First-principles data

Task: estimate the RPBE result for a (0001)-oriented MnPd$_{12}$Au$_{8}$In$_{3}$ surface (P3m1) (slab: large).
Answer: adsorption energy of O by RPBE 2.82 eV, adsorption energy of OOH by RPBE 4.64 eV and adsorption energy of O less that of OOH by RPBE -1.82 eV

Task: estimate the RPBE result for a (301)-oriented Co$_{8}$Ge surface (I4/mmm).
Answer: adsorption energy of O by RPBE 0.03 eV

Q: What does RPBE give for a (10$\bar{1}$0)-oriented Co$_{6}$GeSi surface (P$\bar{6}$m2)?
A: The adsorption energy of O by RPBE is 0.04 eV.

Task: estimate the RPBE result for the (001) surface of MnRhPdGa (P21/m) (slab: large).
Answer: adsorption energy of O by RPBE 0.85 eV, adsorption energy of CO by RPBE -0.92 eV and adsorption energy of O less that of CO by RPBE 1.77 eV

Q: What does RPBE give for a (100)-oriented Li$_{4}$Rh$_{4}$Pd$_{8}$Ge$_{3}$Si$_{3}$ surface (C2/m)?
A: The adsorption energy of O by RPBE is 0.39 eV, the adsorption energy of CO by RPBE is -0.97 eV and the adsorption energy of O less that of CO by RPBE is 1.36 eV.

Q: What does RPBE give for a (301)-oriented Co$_{4}$Pt$_{5}$ surface (I4/mmm)?
A: The adsorption energy of O by RPBE is 0.65 eV, the adsorption energy of CO by RPBE is -1.29 eV and the adsorption energy of O less that of CO by RPBE is 1.94 eV.

Task: estimate the RPBE result for a (113)-oriented CaYHf$_{8}$C$_{3}$N$_{7}$ surface (P2/m).
Answer: adsorption energy of O by RPBE -0.38 eV, adsorption energy of OH by RPBE -1.33 eV and adsorption energy of O less that of OH by RPBE 0.95 eV

Task: estimate the RPBE result for a (110)-oriented Co$_{2}$MnGe surface (Fm$\bar{3}$m) (slab: large).
Answer: adsorption energy of O by RPBE -0.39 eV

Task: estimate the RPBE result for a (010)-oriented NaNi$_{17}$CuIn$_{36}$Sn$_{5}$ surface (P1).
Answer: adsorption energy of O by RPBE 0.35 eV, adsorption energy of CO by RPBE -1.40 eV and adsorption energy of O less that of CO by RPBE 1.75 eV

Q: What does RPBE give for W$_{14}$Os$_{3}$Ir$_{15}$ (Pm) (remark: −1.13 eV on another face)?
A: The adsorption energy of O by RPBE is -0.39 eV.

Q: What does RPBE give for a (0001)-oriented Pt$_{2}$Cu surface (P$\bar{3}$m1) (slab: large)?
A: The adsorption energy of O by RPBE is 2.02 eV, the adsorption energy of OH by RPBE is 1.39 eV and the adsorption energy of O less that of OH by RPBE is 0.63 eV.

Q: What does RPBE give for YRh2As (Pnma) (remark: −1.01 eV and −0.96 eV on other faces)?
A: The adsorption energy of O by RPBE is -0.76 eV.

Q: What does RPBE give for a (001)-oriented FeNi$_{2}$ surface (Cmcm) (slab: large)?
A: The adsorption energy of O by RPBE is 0.04 eV.

Q: What does RPBE give for a (0001)-oriented InTaSe$_{2}$ surface (P$\bar{6}$m2)?
A: The adsorption energy of O by RPBE is 0.20 eV, the adsorption energy of CO by RPBE is -0.01 eV and the adsorption energy of O less that of CO by RPBE is 0.22 eV.

Task: estimate the RPBE result for a (0001)-oriented ReOs$_{3}$Ir$_{3}$ surface (P6$_{3}$/m).
Answer: adsorption energy of O by RPBE -0.24 eV

Q: What does RPBE give for a (100)-oriented NiP surface (Cmc2$_{1}$)?
A: The adsorption energy of O by RPBE is 0.44 eV, the adsorption energy of S by RPBE is 0.15 eV and the adsorption energy of O less that of S by RPBE is 0.29 eV.

Task: estimate the RPBE result for a (0001)-oriented MnNi$_{2}$InN surface (P$\bar{3}$m1).
Answer: adsorption energy of O by RPBE -0.02 eV, adsorption energy of CO by RPBE -1.62 eV and adsorption energy of O less that of CO by RPBE 1.60 eV

Task: estimate the RPBE result for the (100) surface of PdSbSe (P213).
Answer: adsorption energy of O by RPBE 1.61 eV, adsorption energy of OOH by RPBE 3.77 eV and adsorption energy of O less that of OOH by RPBE -2.15 eV

Task: estimate the RPBE result for a (010)-oriented Ag$_{2}$CuSeBr$_{2}$ surface (Imm2) (slab: large) (remark: relaxed again to a b axis 10% longer than its try's).
Answer: adsorption energy of O by RPBE 2.22 eV, adsorption energy of OOH by RPBE 4.52 eV and adsorption energy of O less that of OOH by RPBE -2.30 eV

Task: estimate the RPBE result for the (112) surface of LaPd5Si (P4/mmm).
Answer: adsorption energy of O by RPBE 0.02 eV, adsorption energy of CO by RPBE -1.27 eV and adsorption energy of O less that of CO by RPBE 1.29 eV

Q: What does RPBE give for a (001)-oriented Pd$_{9}$Au$_{2}$Hg$_{2}$InSb$_{2}$ surface (Amm2)?
A: The adsorption energy of O by RPBE is 2.88 eV.

Q: What does RPBE give for the (01-15) surface of Y2CdGa3Ge (P-3m1)?
A: The adsorption energy of O by RPBE is -1.84 eV.

Task: estimate the RPBE result for a (110)-oriented AgPtO$_{3}$ surface (Cmmm).
Answer: adsorption energy of O by RPBE 2.87 eV, adsorption energy of Cl by RPBE -0.23 eV and adsorption energy of O less that of Cl by RPBE 3.10 eV

Task: estimate the RPBE result for the (0001) surface of Cr3Nb9S16 (P-3m1).
Answer: adsorption energy of O by RPBE -2.53 eV, adsorption energy of CO by RPBE -1.54 eV and adsorption energy of O less that of CO by RPBE -0.99 eV

Q: What does RPBE give for a (001)-oriented La$_{10}$Os$_{7}$Ir$_{3}$Si$_{10}$ surface (P$\bar{4}$m2)?
A: The adsorption energy of O by RPBE is -1.69 eV.

Task: estimate the RPBE result for the (110) surface of MnSnSb2 (I-42d).
Answer: adsorption energy of O by RPBE 0.63 eV

Task: estimate the RPBE result for a (001)-oriented Rh$_{3}$SnBi surface (Pnma).
Answer: adsorption energy of O by RPBE 0.96 eV, adsorption energy of CO by RPBE -1.71 eV and adsorption energy of O less that of CO by RPBE 2.67 eV

Task: estimate the RPBE result for a (001)-oriented PaV$_{2}$Si$_{2}$C surface (P4/mmm).
Answer: adsorption energy of O by RPBE -2.01 eV

Task: estimate the RPBE result for a (191)-oriented Hf$_{2}$Ru$_{5}$Ga$_{2}$ surface (Cmcm).
Answer: adsorption energy of O by RPBE -0.95 eV

Task: estimate the RPBE result for BaPdPtIn$_{2}$ (P4/nmm) (remark: −0.57 eV on another face).
Answer: adsorption energy of O by RPBE -0.02 eV

Task: estimate the RPBE result for a (100)-oriented PtSbTe surface (P2$_{1}$3) (slab: large).
Answer: adsorption energy of O by RPBE 1.60 eV, adsorption energy of CO by RPBE -0.32 eV and adsorption energy of O less that of CO by RPBE 1.92 eV

Task: estimate the RPBE result for the (010) surface of YPd4AgHg (Cmmm) (slab: large).
Answer: adsorption energy of O by RPBE 2.59 eV